clean Cu(111), reaction C5H9O2* → C4H9* + CO2 at a full inhibitor layer of pivalic acid (bound by tBuCOOH → C5H9O2* + ½ H2; 3.4 per nm²), surface cell area 1.48 nm² by rev-vdW-DF2//r²SCAN+rVV10 (remark: r2SCAN+rVV10 missed its lab check on layers' densities and losses) -> activation energy 2.78 eV, reaction energy after desorption of the gaseous product 1.17 eV
β-Si3N4(0001) with 6.0 Cl and 6.0 NH per nm², reaction Cl* + Hf(NMe2)4 → NMe2* + HfCl(NMe2)3 (Hf(NMe2)4 = tetrakis(dimethylamido)hafnium), 1.50 nm² cell by r²SCAN+rVV10 (remark: this method missed its lab check on barriers) -> reaction barrier from the adsorbed state 2.00 eV, energy of the transition state with respect to the separated reactants 1.39 eV
amorphous HfO2 with an OH density of 6.7 nm⁻², functionalized through Mo(cht)(CO)3 → Mo(cht)(CO)2* + CO, cht = cycloheptatriene, reaction Mo(cht)(CO)2* + H2 → MoH(CO)2(cht·H)*, surface cell area 1.19 nm² by optB88-vdW//r²SCAN+rVV10 (remark: not checked against measurements; a barrierless path may exist; a lower path may exist; one patch of a glass that a learned potential made; the precursor's own reaction is doubtful; the reference surface relaxed to a lower form; the saddle may be that of another motion; the surface rearranged as it relaxed) -> reaction barrier from the adsorbed state 1.58 eV, energy of the transition state with respect to the separated reactants 1.45 eV
silicon (100)-(2×1) surface in which every dimer carries one NH2 group and one hydrogen atom (NH2 always on the same side of the row), reaction N-H* + MoO2Cl2 → N-MoOCl2(OH)*, surface cell area 1.18 nm² by rev-vdW-DF2//r²SCAN+rVV10 (remark: r2SCAN+rVV10 missed its lab check on barriers; a spin crossing wasn't calculated; other bonds change too; the saddle may be that of another motion) -> reaction barrier from the adsorbed state 0.49 eV, energy of the transition state with respect to the separated reactants -0.60 eV, highest barrier measured from an on-path minimum 1.38 eV
native oxide of molybdenum, modeled as amorphous MoO3 with 4.1 OH per nm², reaction MoCl5 → MoCl4* + Cl* at a full inhibitor layer of acetic acid (bound by AcOH + OH* → C2H3O2* + H2O; 4.1 per nm²), less one molecule per cell,, surface cell area 1.46 nm² by optB88-vdW//r²SCAN+rVV10 (remark: not checked against measurements; from a constrained structure, not a true saddle; may be too low, as electrons probably enter the slab's coarsely sampled conduction band; one patch of a glass that a learned potential made; the reference layer relaxed to a lower form) -> reaction barrier from the adsorbed state 0.32 eV
TiN(111) surface with a full O monolayer at bulk-continuation N sites, one in three O present as O-H, reaction O-H* + Ru(C6H6)(chd) → O-Ru(chd)(C6H6·H)* (Ru(C6H6)(chd) = (benzene)(1,3-cyclohexadiene)ruthenium), surface cell area 0.93 nm² by optB88-vdW//r²SCAN+rVV10 (remark: r2SCAN+rVV10 missed its lab check on barriers) -> reaction barrier from the adsorbed state 1.90 eV, energy of the transition state with respect to the separated reactants 0.85 eV
amorphous Ta2O5 carrying chemisorbed O-Ru(EtCp)* (from Ru(EtCp)(dmpd) + O-H*, Hdmpd eliminated), 4.7 OH per nm², reaction Ru(EtCp)* + H2 → RuH(EtCp)* + H* (with that H on an atom that held the fragment), surface cell area 1.27 nm² by optB88-vdW//r²SCAN+rVV10 (remark: not checked against measurements; a bond of the adsorbed molecule is much longer than in the gas; one patch of a glass that a learned potential made; the precursor's own reaction is doubtful; the slab has a lower form) -> reaction barrier from the adsorbed state 1.24 eV
SiC (4H polytype, (0001) surface, one OH bound to each top Si), reaction O-H* + HfCp(NMe2)3 → O-Hf(NMe2)3* + CpH (HfCp(NMe2)3 = (cyclopentadienyl)tris(dimethylamido)hafnium), surface cell area 0.98 nm² by optB88-vdW//r²SCAN+rVV10 (remark: r2SCAN+rVV10 missed its lab check on barriers; on the hexagonally stacked one of this polytype's two terraces; the saddle may be that of another motion) -> reaction barrier from the adsorbed state 1.83 eV, energy of the transition state with respect to the separated reactants 0.84 eV
methylated amorphous SiO2 (a model of SiOCH), with 2.8 Si-CH3 and 1.4 OH per nm², carrying the product of O-H* + Mo(cht)(CO)3 → O-Mo(CO)3(cht·H)*, reaction Mo(CO)3(cht·H)* + H2 → Mo(CO)2(cht·H)(H2)* + CO, surface cell area 1.45 nm² by ωB97M-V//r²SCAN+rVV10 (remark: not checked against measurements; an unconfirmed saddle; one patch of a glass that a learned potential made; the ligand could probably leave far faster unaided; the precursor's own reaction is doubtful; the slab may have a lower form) -> reaction barrier from the adsorbed state 0.67 eV, energy of the transition state with respect to the separated reactants 0.58 eV
Ru(0001) with O adatoms occupying 25% of the hcp hollow sites in a (2×2) array, reaction Hf(OtBu)4 → C16H35HfO4* + H* (by C-H scission, on the surface's metal atoms; Hf(OtBu)4 = tetrakis(tert-butoxo)hafnium), surface cell area 1.76 nm² by rev-vdW-DF2//r²SCAN+rVV10 (remark: r2SCAN+rVV10 missed its lab check on barriers; includes a rearrangement of the surface) -> reaction barrier from the adsorbed state 0.49 eV
clean Pt(111), reaction Ru(EtCp)(NC4H4) → Ru(EtCp)* + NC4H4* (Ru(EtCp)(NC4H4) = (ethylcyclopentadienyl)(pyrrolyl)ruthenium), surface cell area 1.07 nm² by r²SCAN+rVV10 (remark: this method missed its lab check on barriers; a lower, reacted state exists; its electronic state is in doubt) -> reaction barrier from the adsorbed state 0.66 eV
amorphous WO3 with 4.1 OH per nm² (a model of tungsten's native oxide), carrying the product of O-H* + Ru(dmpd)2 → O-Ru(dmpd)* + Hdmpd, reaction Ru(dmpd)* + H2 → RuH(dmpd)* + H* (with that H on an atom that held the fragment), surface cell area 1.46 nm² by rev-vdW-DF2//r²SCAN+rVV10 (remark: not checked against measurements; an unconfirmed saddle; one patch of a glass that a learned potential made; the path was followed in a higher electronic state; the precursor's own reaction is doubtful) -> reaction barrier from the adsorbed state 1.47 eV, energy of the transition state with respect to the separated reactants 1.02 eV